Simulation summary

- Bi₂SnSb₂ (P-3m1), spin polarisation off: r2SCAN+rVV10 mean atomic volume 32 Å^3/atom